zinc-blende GaP, O at the P position, defects of charge +1 at 1 × 10²⁰ cm⁻³, no scattering by free electrons or holes | PBEsol (partly with r2SCAN force constants) + T-matrix and Boltzmann transport (remark: the same calculation in r2SCAN missed its lab check on dopants that give free carriers; the defect's scattering is probably a little low; rough, as an atom is too loosely held to be harmonic) | lattice thermal conductivity at 300 K (with only the defect's force-constant change) 29.9 W/(m K)
rhombohedral ZnInGaO₄ [R3m, No. 160], N at the O position, ordered structure, O site coordinated by 3 Ga and 1 Zn, neutral charge state, 1 unpaired electron, defect concentration 1×10²⁰ cm⁻³, directionally averaged | r2SCAN + T-matrix and Boltzmann transport (remark: this method missed its lab check; leaves out scattering by the defect's spin or reorientation; the real, disordered material conducts heat much less well) | lattice thermal conductivity at 300 K (free paths limited by boundaries to 20 nm) 5.68 W/(m K) | lattice thermal conductivity at 300 K (free paths limited by boundaries to 100 nm) 10.2 W/(m K) | lattice thermal conductivity at 300 K (free paths limited by boundaries to 1000 nm) 17.3 W/(m K)
4H-SiC, Fe at the C position, 4H structure, C(k) site, charge state 0, Fe off-site as in an interstitial–vacancy complex, 1E20 defects/cc, isotropic average | r2SCAN + T-matrix and Boltzmann transport (remark: this method missed its lab check) | lattice thermal conductivity at 300 K (with only the defect's mass change) 237 W/(m K) | lattice thermal conductivity at 300 K (with only the defect's force-constant change) 189 W/(m K)
wurtzite GaN [P63mc], Hf on Ga's site, charge +1, no free-carrier scattering, 1e20 defects/cm³, averaged over directions | r2SCAN + T-matrix and Boltzmann transport (remark: this method missed its lab check on dopants that give free carriers) | lattice thermal conductivity at 300 K (with only the defect's mass change) 117 W/(m K)
ZB InP, I at the P position, defects of charge +2 at 1 × 10²⁰ cm⁻³, no scattering by free electrons or holes | PBEsol (partly with r2SCAN force constants) + T-matrix and Boltzmann transport (remark: the same calculation in r2SCAN missed its lab check on dopants that give free carriers; the defect's scattering is probably a little low) | lattice thermal conductivity at 300 K (free paths limited by boundaries to 20 nm) 3.21 W/(m K) | lattice thermal conductivity at 300 K (free paths limited by boundaries to 100 nm) 5.90 W/(m K) | lattice thermal conductivity at 300 K (free paths limited by boundaries to 1000 nm) 9.65 W/(m K)
cubic BN [F4̄3m, No. 216], F at an interstitial site, defects of charge +1 at 1 × 10²⁰ cm⁻³, no scattering by free electrons or holes | HSE06 (partly with r2SCAN force constants) + T-matrix and Boltzmann transport (remark: the same calculation in r2SCAN missed its lab check on dopants that give free carriers; the defect's scattering is probably a little low; from a small supercell, whose images affect the defect strongly) | lattice thermal conductivity at 300 K (with only the defect's force-constant change, as if it had no mass) 525 W/(m K)
wurtzite AlN [P6₃mc, No. 186], Pb at the Al position, direction-averaged, q = +1, n_def = 1e20 cm⁻³, carrier-phonon scattering not included | HSE06 (partly with r2SCAN force constants) + T-matrix and Boltzmann transport (remark: the same calculation in r2SCAN missed its lab check on dopants that give free carriers; from a small supercell, whose images affect the defect strongly) | lattice thermal conductivity at 300 K (with only the defect's mass change) 118 W/(m K)
periclase (MgO), Ni at the Mg position, charge q = 0, 2S = 2, n_def = 1×10²⁰ cm⁻³ | HSE06 (partly with r2SCAN force constants) + T-matrix and Boltzmann transport (remark: the same calculation in r2SCAN missed its lab check; leaves out scattering by the defect's spin or reorientation) | lattice thermal conductivity at 300 K (with only the defect's mass change) 47.5 W/(m K) | lattice thermal conductivity at 300 K (with only the defect's force-constant change) 54.2 W/(m K)